Simulation summary

We ran B2GP-PLYP-D3(BJ)//ωB97X-D3(BJ) on the gas-phase ion-pair formation e⁻ + InCl2(iPr-amd) → InCl(iPr-amd)⁺ + Cl⁻ + e⁻ (iPr-amd: N,N'-diisopropylacetamidinato) (remark: not checked against measurements) and found that its thermochemical reaction threshold ΔE(0 K) is 6.73 eV.
We ran RPBE//r2SCAN+rVV10 on the reaction O-AlMeCl* + H2O → O-AlCl(OH)* + CH4 (co-reactant's ligand exchange; following O-H* + AlMe2Cl → O-AlMeCl* + CH4; the grafted Al is bonded to one O and one OH of the surface) on OH-terminated amorphous HfO2 (6.7 OH nm⁻²) (A_cell = 1.19 nm²) (remark: not checked against measurements; one patch of a glass that a learned potential made) and found that its reactant adsorption energy (negative if bound) is -0.15 eV, its energy of the separated products relative to the separated reactants is -1.25 eV, its energy change on going from infinitely separated reactants to surface-bound products, before any desorb is -1.13 eV and its E_des of the gas-phase product is -0.13 eV.
We ran HSE on V_C-F_C in 4H-SiC (hexagonal and quasi-cubic C sites, net spin 1 μB at charge +2 and 0 μB at charge +1, metastable configuration at charge +2) (remark: it has rearranged away from the named sites; such energies were too low in their lab check) and found that its vertical transition energy for radiative electron capture, initial charge state +2 is 1.85 eV, its vertical photoionization energy for electron emission from charge state +1 is 3.06 eV, its vertical luminescence energy for valence-band hole capture, initial defect charge +1 is 0.08 eV and its Franck-Condon photoionization energy for hole release from charge +2 is 1.29 eV.
We ran RPBE ΔSCF on r2SCAN+rVV10 geometries on a Cl atom (in Cl3Si; bonded to Si, and to Cu of the surface; one of 2 alike) of reacted SiCl4 (split into Cl3Si (on Cu) and Cl (on Cu)) on clean Cu(100) (adsorption density 0.99 nm⁻²) (remark: its lab check passed, but had no case like this; other products may be lower) and found that its binding energy of the Cl 2p3/2 photoemission line (zero at the Fermi level, calibrated using one measured line) is 199.22 eV.
We ran transition-state theory with Eckart tunneling on CCSD(T)//ωB97X-D3(BJ) on the homogeneous gas-phase protolytic reaction between SiCl4 and (CH3)2NNH2 producing SiCl3NHN(CH3)2 and HCl (remark: the same calculation in ωB97M-V missed its lab check on rates) and found that its log10 k at 100 °C (high-pressure limit, k in cm³ molecule⁻¹ s⁻¹) is -25.3, its log10 k at 200 °C (high-pressure limit, k in cm³ molecule⁻¹ s⁻¹) is -23.1, its log10 k at 300 °C (high-pressure limit, k in cm³ molecule⁻¹ s⁻¹) is -21.7 and its log10 k at 400 °C (high-pressure limit, k in cm³ molecule⁻¹ s⁻¹) is -20.7.
When CH3CH2OH adsorbed on Rh(111) precovered with 2.5 Me-amd per nm² (1.57 nm² cell, Me-amd: N,N'-dimethylacetamidinate) is calculated with rev-vdW-DF2, the q_ads (Bader) is -0.09 e, the change in surface work function after adsorption is 0.18 eV and the ω_max of the adsorbate (harmonic) is 3265 cm^-1.
We ran r2SCAN+rVV10 on an SnS-type monolayer of SnGeSSe (Ge and S above, Sn and Se below) (in a form with no polar shift, on the polar form's lattice) (remark: not checked against measurements) and found that its total-energy difference E − E(polar) is 603.44 meV per 4-atom cell.
When out-diffusion of O toward the Si-terminated hexagonal MoSi2(10-11) surface (5.6 oxygen adatoms per square nanometer (4 per cell), all left on the surface but the most weakly bound, which reaches its best buried site no deeper than 2.15 Å from its best site 2.15 to 4.3 Å down) is calculated with r2SCAN+rVV10 on rescaled rev-vdW-DF2 geometries (remark: not checked against measurements; not the effective barrier, as the route passes a lower minimum that would trap the atom), the energy of the saddle point relative to the starting site, without zero-point energy is 0.26 eV.
When gaseous SbEt (name: ethylantimony) is calculated with binary-encounter-Bethe (BEB) theory on G0W0 levels//ωB97X-D3(BJ) (remark: not checked against measurements), the total cross section for ionization by electron impact at 10 eV is 0.709 Å², the total cross section for ionization by electron impact at 12 eV is 1.73 Å², the total cross section for ionization by electron impact at 15 eV is 3.28 Å², the total cross section for ionization by electron impact at 20 eV is 5.99 Å², the total cross section for ionization by electron impact at 30 eV is 9.34 Å² and the total cross section for ionization by electron impact at 50 eV is 11.4 Å².
When an O atom (bonded to 2 In and 2 Ga at 1.86 to 2.37 Å) in amorphous In-Ga-Zn oxide (In:Ga:Zn = 3:2:1) (defect-free, quenched sample 8) is calculated with HSE06 on r2SCAN geometries (remark: such values missed their lab check; a learned potential made the glass; the sign means little, as η is near 1), the ¹⁷O NMR quadrupolar coupling parameter C_Q is 3.15 MHz.
We ran GGA-PBEsol on the [010]-oriented step edge on the (100) face of Ni (#225) (unreconstructed monolayer-high step modeled by a (701) vicinal slab with 12.1 Å terraces, at the Ni site having 9 neighbors within a radius of 2.94 Å) and found that its atomic shift from the bulk-truncated position perpendicular to the vicinal plane (positive toward the vacuum) is 0.02 angstrom, its mean signed deviation of bond lengths from their bulk values is -0.5 %, its εd − EF (occupied states only) is -1.81 eV and its local magnetic moment is 0.71 Bohr magnetons.
We ran transition-state theory on rev-vdW-DF2//r2SCAN+rVV10 on the reaction N-SiH2(NEt2)* + NH2 → N-SiH2(NH2)* + NEt2 (ligand's substitution by a radical; following N-H* + SiH2(NEt2)2 → N-SiH2(NEt2)* + HNEt2; the grafted Si is bonded to one NH of the surface) on β-Si3N4(0001) with 6.0 NH2 and 6.0 NH per nm² (1.50 nm² cell) (remark: not checked against measurements) and found that its log10 k (s⁻¹) for barrier crossing from the initial state of the path, 300 °C is 9.6 and its log10 k (s⁻¹) for barrier crossing from the initial state of the path, 400 °C is 9.8.
When a single iridium adatom at an A-type step, with its square microfacet, on Ag(111) is calculated with RPBE (remark: the adatom is metastable, as it's lower once it enters or rearranges the surface), the energy at the lower step edge relative to the terrace is -0.929 eV.
When a C atom (in C4H11GaN2; bonded to 3 H and N; one of 3 alike) of the adsorbed product of the step O-Ga(NMe2)2* + H → O-Ga(NMe2)(NMeCH2)* + H2 (earlier: Ga(NMe2)3 monomer binds at O-H and loses NMe2 as HNMe2) on α-cristobalite SiO2(101) with 4.9 single silanols per nm² (coverage 0.61 per nm²) is calculated with r2SCAN ΔSCF on r2SCAN+rVV10 geometries (remark: not checked against measurements; the product may have lower forms), the core-level C 1s binding-energy shift (relative to C bonded to 3 H and N in gaseous Ga(NMe2)3) is 0.43 eV, the initial-state part of the C 1s shift (relative to C bonded to 3 H and N in gaseous Ga(NMe2)3) is 0.97 eV and the final-state (screening) part of the C 1s shift (relative to C bonded to 3 H and N in gaseous Ga(NMe2)3) is -0.54 eV.
When the reaction TiCpCl3* → Ti(cyclo[CCHCHCHCH])Cl3* + H* on Al-terminated Al3Ti(110) precovered with 7.1 CH3 per nm² (slab cell with a surface area of 1.4 nm²) is calculated with harmonic transition-state theory on optB88-vdW//rev-vdW-DF2 (remark: the same calculation in rev-vdW-DF2 missed its lab check on clean surfaces' barriers; the layer has a lower arrangement that the search missed; the search may have missed a lower arrangement of the layer; the layer is metastable; may be too fast, as any rise to the separated fragments isn't counted), the log10 γ (reaction probability per gas-phase collision with the surface, no blocking by the layer, 300 °C) is -18.3.
When the I_P defect in zinc blende InP (q = +2) is calculated with HSE06 (partly with r2SCAN force constants) + T-matrix (remark: not checked against measurements; the defect's scattering is probably a little low; a charged defect's resonance can depend on the cell's size), the lowest resonant phonon-scattering frequency, sharp or broad, from the scattering phase shifts is 3.1 THz.